First-principles data

At the PET-OMat-S (machine-learned potential) level, Nb$_{3}$W$_{3}$Mo$_{2}$ (space group Immm, #71) shows a Hill shear modulus of 84.30 GPa, a Hill Young's modulus E$_{H}$ of 226.2 GPa, a Poisson's ratio (Voigt–Reuss–Hill average) of 0.342, a longitudinal acoustic velocity (polycrystalline average) of 5.263 km/s, a transverse sound velocity v$_{t}$ of the polycrystalline aggregate of 2.579 km/s and a Debye temperature from elastic constants of 337.1 K. According to SevenNet-l3i5 (machine-learned potential), LuTeH (space group P-6m2) has a Hill shear modulus of 64.07 GPa, a Hill Young's modulus E$_{H}$ of 155.2 GPa, an elastic stiffness coefficient c$_{11}$ of 171.9 GPa, an elastic stiffness coefficient c$_{12}$ of 48.38 GPa, an elastic stiffness coefficient c$_{13}$ of 47.07 GPa and an elastic stiffness coefficient c$_{33}$ of 178.2 GPa. According to MEAM (force field), Mn$_{2}$Fe$_{5}$Co (space group P$\bar{6}$m2, #187) has a Hill shear modulus of 47.10 GPa, a Hill Young's modulus E$_{H}$ of 129.4 GPa, an elastic stiffness coefficient c$_{11}$ of 237.5 GPa, an elastic stiffness coefficient c$_{12}$ of 145.5 GPa, an elastic stiffness coefficient c$_{13}$ of 123.0 GPa and an elastic stiffness coefficient c$_{33}$ of 276.5 GPa. According to PET-OMAD-S (machine-learned potential), KTlI$_{2}$ (space group C2/m, #12) has a Hill shear modulus of 5.84 GPa, a Hill Young's modulus E$_{H}$ of 15.32 GPa, a Poisson's ratio (Voigt–Reuss–Hill average) of 0.312, a longitudinal acoustic velocity (polycrystalline average) of 2.083 km/s, a transverse sound velocity v$_{t}$ of the polycrystalline aggregate of 1.088 km/s and a Debye temperature from elastic constants of 104.4 K. According to PET-OMat-S (machine-learned potential), MnFe2Ni2 (space group R-3m) has a Hill shear modulus of 40.06 GPa, a Hill Young's modulus E$_{H}$ of 110.5 GPa, an elastic stiffness coefficient c$_{11}$ of 253.9 GPa, an elastic stiffness coefficient c$_{12}$ of 90.81 GPa, an elastic stiffness coefficient c$_{13}$ of 87.39 GPa and an elastic stiffness coefficient c$_{33}$ of 338.5 GPa. According to MACE-MPA-0 (machine-learned potential), Ca4Ir4Ga2SiGe (space group I4mm) has a Hill shear modulus of 36.81 GPa, a Hill Young's modulus E$_{H}$ of 93.04 GPa, an ω$_{max}$(Γ) of the simulation cell of 310.5 1/cm, a mixing energy relative to Ca$_{2}$Ir$_{2}$GaSi and Ca$_{2}$Ir$_{2}$GaGe in the P4mm structure of -2.136 meV per atom, a Poisson's ratio (Voigt–Reuss–Hill average) of 0.264 and a longitudinal acoustic velocity (polycrystalline average) of 3.844 km/s. At the DFT (PBEsol) level, BeCd$_{3}$S$_{2}$Te$_{2}$ (space group R3m, #160) shows a Hill shear modulus of 17.96 GPa, a Hill Young's modulus E$_{H}$ of 48.44 GPa, an elastic stiffness coefficient c$_{11}$ of 79.06 GPa, an elastic stiffness coefficient c$_{12}$ of 37.93 GPa, an elastic stiffness coefficient c$_{13}$ of 36.82 GPa and an elastic stiffness coefficient c$_{33}$ of 101.2 GPa. At the Stillinger-Weber (force field) level, CdZn$_{4}$SeTe$_{4}$ (space group Imm2, #44) shows a Hill shear modulus of 22.71 GPa, a Hill Young's modulus E$_{H}$ of 59.79 GPa, a Poisson's ratio (Voigt–Reuss–Hill average) of 0.317, a longitudinal acoustic velocity (polycrystalline average) of 3.863 km/s, a transverse sound velocity v$_{t}$ of the polycrystalline aggregate of 2.001 km/s and a Debye temperature from elastic constants of 219.1 K. At the EAM (force field) level, Ag$_{4}$Cu$_{3}$Ni$_{2}$ (space group C2/m, #12) shows a Hill shear modulus of 24.07 GPa, a Hill Young's modulus E$_{H}$ of 67.44 GPa, an ω$_{max}$(Γ) of the simulation cell of 253.6 1/cm, a mixing energy relative to Ag$_{4}$Cu$_{5}$ and Ag$_{4}$Ni$_{5}$ in the C2/m structure of 19.17 meV per atom, a Poisson's ratio (Voigt–Reuss–Hill average) of 0.401 and a longitudinal acoustic velocity (polycrystalline average) of 3.933 km/s. According to PET-OMat-S (machine-learned potential), In2Ga2STe5 (space group Cm) has a Hill shear modulus of 12.68 GPa, a Hill Young's modulus E$_{H}$ of 30.95 GPa, a Poisson's ratio (Voigt–Reuss–Hill average) of 0.220, a longitudinal acoustic velocity (polycrystalline average) of 2.642 km/s, a transverse sound velocity v$_{t}$ of the polycrystalline aggregate of 1.582 km/s and a Debye temperature from elastic constants of 160.8 K. According to PET-MAD-S 1.6 (machine-learned potential), Ag$_{2}$HgSnS$_{2}$Se$_{2}$ (space group C2, #5) has a Hill shear modulus of 12.09 GPa, a Hill Young's modulus E$_{H}$ of 33.38 GPa and a Poisson's ratio (Voigt–Reuss–Hill average) of 0.380. At the SevenNet-l3i5+D3(BJ) (machine-learned potential) level, SrPbScBiO$_{6}$ (space group R3, #146) shows a Hill shear modulus of 26.56 GPa, a Hill Young's modulus E$_{H}$ of 74.35 GPa, an ω$_{max}$(Γ) of the simulation cell of 678.2 1/cm, a Poisson's ratio (Voigt–Reuss–Hill average) of 0.400, a longitudinal acoustic velocity (polycrystalline average) of 4.593 km/s and a transverse sound velocity v$_{t}$ of the polycrystalline aggregate of 1.878 km/s. At the DFT (PBEsol) level, BaTiV$_{2}$O$_{8}$ (space group P$\bar{3}$m1, #164) shows a Hill shear modulus of 33.64 GPa, a Hill Young's modulus E$_{H}$ of 87.93 GPa, an elastic stiffness coefficient c$_{11}$ of 149.2 GPa, an elastic stiffness coefficient c$_{12}$ of 76.11 GPa and an elastic stiffness coefficient c$_{13}$ of 39.43 GPa. According to Stillinger-Weber (force field), Cd$_{2}$HgSeTe$_{2}$ (space group I$\bar{4}$m2, #119) has a Hill shear modulus of 20.48 GPa, a Hill Young's modulus E$_{H}$ of 53.46 GPa, a Poisson's ratio (Voigt–Reuss–Hill average) of 0.305, a longitudinal acoustic velocity (polycrystalline average) of 3.320 km/s, a transverse sound velocity v$_{t}$ of the polycrystalline aggregate of 1.757 km/s and a Debye temperature from elastic constants of 184.8 K. At the r2SCAN meta-GGA level, Cs$_{2}$AlH$_{3}$F$_{2}$ (space group Amm2, #38) shows a Hill shear modulus of 14.62 GPa, a Hill Young's modulus E$_{H}$ of 36.19 GPa, a mixing energy relative to Cs$_{2}$AlF$_{5}$ and Cs$_{2}$AlH$_{5}$ in the P4/mmm structure of 17.58 meV per atom, a Poisson's ratio (Voigt–Reuss–Hill average) of 0.238, a longitudinal acoustic velocity (polycrystalline average) of 3.539 km/s and a transverse sound velocity v$_{t}$ of the polycrystalline aggregate of 2.076 km/s. According to PET-MAD-S 1.6 (machine-learned potential), ScAlInTe4 (space group Imma) has a Hill shear modulus of 18.68 GPa, a Hill Young's modulus E$_{H}$ of 49.42 GPa, an ω$_{max}$(Γ) of the simulation cell of 276.5 1/cm, a mixing energy relative to ScIn$_{2}$Te$_{4}$ and ScAl$_{2}$Te$_{4}$ in the Imma structure of 3.082 meV per atom, a Poisson's ratio (Voigt–Reuss–Hill average) of 0.323 and a longitudinal acoustic velocity (polycrystalline average) of 3.682 km/s. According to SevenNet-0 (machine-learned potential), Mn4Co8PbSb3 (space group Pm-3m) has a Hill shear modulus of 20.72 GPa, a Hill Young's modulus E$_{H}$ of 59.90 GPa, an ω$_{max}$(Γ) of the simulation cell of 233.4 1/cm, a mixing energy relative to MnCo$_{2}$Pb and MnCo$_{2}$Sb in the Fm$\bar{3}$m structure of 0.281 meV per atom, a Poisson's ratio (Voigt–Reuss–Hill average) of 0.446 and a longitudinal acoustic velocity (polycrystalline average) of 4.706 km/s. At the PET-OMat-S (machine-learned potential) level, La$_{5}$PAs$_{4}$ (space group Immm, #71) shows a Hill shear modulus of 36.93 GPa, a Hill Young's modulus E$_{H}$ of 92.94 GPa, a Poisson's ratio (Voigt–Reuss–Hill average) of 0.258, a longitudinal acoustic velocity (polycrystalline average) of 4.417 km/s, a transverse sound velocity v$_{t}$ of the polycrystalline aggregate of 2.521 km/s and a Debye temperature from elastic constants of 270.6 K. According to MACE-MPA-0 (machine-learned potential), Ru$_{2}$Co$_{3}$Ni$_{9}$Zn$_{2}$ (space group Fmm2, #42) has a Hill shear modulus of 94.14 GPa, a Hill Young's modulus E$_{H}$ of 242.8 GPa, an ω$_{max}$(Γ) of the simulation cell of 245.7 1/cm, a mixing energy relative to RuNi$_{6}$Zn and RuCo$_{6}$Zn in the P4/mmm structure of 0.402 meV per atom, a Poisson's ratio (Voigt–Reuss–Hill average) of 0.290 and a longitudinal acoustic velocity (polycrystalline average) of 5.869 km/s. According to PET-OMat-S (machine-learned potential), Sr$_{2}$Zn$_{2}$In$_{3}$Ga$_{3}$ (space group C2, #5) has a Hill shear modulus of 12.89 GPa, a Hill Young's modulus E$_{H}$ of 34.60 GPa, an ω$_{max}$(Γ) of the simulation cell of 204.3 1/cm, a mixing energy relative to SrZnIn$_{3}$ and SrZnGa$_{3}$ in the I4mm structure of 25.29 meV per atom, a Poisson's ratio (Voigt–Reuss–Hill average) of 0.342 and a longitudinal acoustic velocity (polycrystalline average) of 3.035 km/s. According to PET-OMat-S (machine-learned potential), LaY$_{2}$Mn$_{4}$Sn$_{4}$ (space group Immm, #71) has a Hill shear modulus of 35.60 GPa, a Hill Young's modulus E$_{H}$ of 89.09 GPa, an ω$_{max}$(Γ) of the simulation cell of 204.6 1/cm, a mixing energy relative to La$_{3}$Mn$_{4}$Sn$_{4}$ and Y$_{3}$Mn$_{4}$Sn$_{4}$ in the Immm structure of -2.737 meV per atom, a Poisson's ratio (Voigt–Reuss–Hill average) of 0.251 and a longitudinal acoustic velocity (polycrystalline average) of 4.007 km/s. At the PET-OMat-S (machine-learned potential) level, Sr4Ca2Pt3Li3 (space group P1) shows a Hill shear modulus of 12.00 GPa, a Hill Young's modulus E$_{H}$ of 30.02 GPa, an ω$_{max}$(Γ) of the simulation cell of 409.4 1/cm, a mixing energy relative to Sr$_{2}$PtLi and Ca$_{2}$PtLi in the R3m structure of 2.982 meV per atom, a Poisson's ratio (Voigt–Reuss–Hill average) of 0.251 and a longitudinal acoustic velocity (polycrystalline average) of 2.803 km/s. At the EAM (force field) level, Zr$_{4}$Al (space group I4/m, #87) shows a Hill shear modulus of 21.59 GPa, a Hill Young's modulus E$_{H}$ of 59.77 GPa, an elastic stiffness coefficient c$_{11}$ of 108.1 GPa, an elastic stiffness coefficient c$_{12}$ of 69.57 GPa, an elastic stiffness coefficient c$_{13}$ of 80.98 GPa and an elastic stiffness coefficient c$_{33}$ of 96.20 GPa. At the MACE-MPA-0 (machine-learned potential) level, SrCaYO3 (space group C2/m) shows a Hill shear modulus of 59.34 GPa, a Hill Young's modulus E$_{H}$ of 145.2 GPa, an ω$_{max}$(Γ) of the simulation cell of 359.8 1/cm, a mixing energy relative to Ca$_{2}$YO$_{3}$ and Sr$_{2}$YO$_{3}$ in the P$\bar{3}$m1 structure of 12.22 meV per atom, a Poisson's ratio (Voigt–Reuss–Hill average) of 0.223 and a longitudinal acoustic velocity (polycrystalline average) of 5.972 km/s. At the SevenNet-0 (machine-learned potential) level, Ba$_{2}$MnCrP$_{4}$O$_{14}$ (space group P1, #1) shows a Hill shear modulus of 20.23 GPa, a Hill Young's modulus E$_{H}$ of 53.00 GPa, an ω$_{max}$(Γ) of the simulation cell of 1153 1/cm, a mixing energy relative to BaCrP$_{2}$O$_{7}$ and BaMnP$_{2}$O$_{7}$ in the P$\bar{1}$ structure of 0.079 meV per atom, a Poisson's ratio (Voigt–Reuss–Hill average) of 0.310 and a longitudinal acoustic velocity (polycrystalline average) of 4.306 km/s. According to PET-OMat-S (machine-learned potential), Co$_{2}$Ni$_{2}$PdPt$_{5}$Cu$_{6}$ (space group P1, #1) has a Hill shear modulus of 61.68 GPa, a Hill Young's modulus E$_{H}$ of 166.0 GPa, an ω$_{max}$(Γ) of the simulation cell of 262.7 1/cm, a mixing energy relative to Co$_{2}$Ni$_{3}$Pt$_{5}$Cu$_{6}$ and Co$_{2}$Pd$_{3}$Pt$_{5}$Cu$_{6}$ in the P1 structure of 12.08 meV per atom, a Poisson's ratio (Voigt–Reuss–Hill average) of 0.345 and a longitudinal acoustic velocity (polycrystalline average) of 4.408 km/s. At the rev-vdW-DF2 level, GeSe (space group C2/m) shows a Hill shear modulus of 19.28 GPa, a Hill Young's modulus E$_{H}$ of 47.66 GPa and a Poisson's ratio (Voigt–Reuss–Hill average) of 0.236. According to SevenNet-l3i5 (machine-learned potential), Ag$_{2}$Sn$_{2}$Si$_{3}$GeTe$_{8}$ (space group C2/m, #12) has a Hill shear modulus of 23.00 GPa, a Hill Young's modulus E$_{H}$ of 58.60 GPa, an ω$_{max}$(Γ) of the simulation cell of 197.2 1/cm, a mixing energy relative to AgSnGe$_{2}$Te$_{4}$ and AgSnSi$_{2}$Te$_{4}$ in the P2/m structure of -1.087 meV per atom, a Poisson's ratio (Voigt–Reuss–Hill average) of 0.274 and a longitudinal acoustic velocity (polycrystalline average) of 3.438 km/s. According to MACE-MPA-0 (machine-learned potential), YSc$_{2}$ZrSb$_{2}$ (space group I4mm, #107) has a Hill shear modulus of 38.27 GPa, a Hill Young's modulus E$_{H}$ of 97.89 GPa, an elastic stiffness coefficient c$_{11}$ of 98.31 GPa, an elastic stiffness coefficient c$_{12}$ of 54.77 GPa, an elastic stiffness coefficient c$_{13}$ of 54.76 GPa and an elastic stiffness coefficient c$_{33}$ of 151.1 GPa. At the SevenNet-l3i5 (machine-learned potential) level, K$_{4}$Ba$_{4}$Hg$_{4}$Bi$_{3}$Sb (space group P$\bar{4}$3m, #215) shows a Hill shear modulus of 5.93 GPa, a Hill Young's modulus E$_{H}$ of 16.19 GPa, an ω$_{max}$(Γ) of the simulation cell of 105.6 1/cm, a mixing energy relative to KBaHgBi and KBaHgSb in the F$\bar{4}$3m structure of -0.657 meV per atom, a Poisson's ratio (Voigt–Reuss–Hill average) of 0.365 and a longitudinal acoustic velocity (polycrystalline average) of 2.155 km/s. At the PET-OMAD-S (machine-learned potential) level, ScZrP$_{2}$ (space group P4/mmm, #123) shows a Hill shear modulus of 67.71 GPa, a Hill Young's modulus E$_{H}$ of 171.3 GPa, an elastic stiffness coefficient c$_{11}$ of 203.4 GPa, an elastic stiffness coefficient c$_{12}$ of 127.1 GPa, an elastic stiffness coefficient c$_{13}$ of 31.53 GPa and an elastic stiffness coefficient c$_{33}$ of 307.9 GPa. According to SevenNet-l3i5 (machine-learned potential), Ag2BeSiTe4 (space group I-4) has a Hill shear modulus of 14.15 GPa, a Hill Young's modulus E$_{H}$ of 38.24 GPa, an elastic stiffness coefficient c$_{11}$ of 57.10 GPa, an elastic stiffness coefficient c$_{12}$ of 34.50 GPa, an elastic stiffness coefficient c$_{13}$ of 36.97 GPa and an elastic stiffness coefficient c$_{33}$ of 54.03 GPa.